Computed values

Calculations on the Na_Zr defect in MgZr2 in C2/m (site fraction 1/24) with DFT (r2SCAN) yield a substitution energy of 1.5 eV. With r²SCAN+SOC, we obtain for the P_C defect in YbNi2B2C in I4/mmm (site fraction 1/5) (remark: doubtful: it includes the strain energy of another functional's geometry) a substitution energy of 1.3 eV.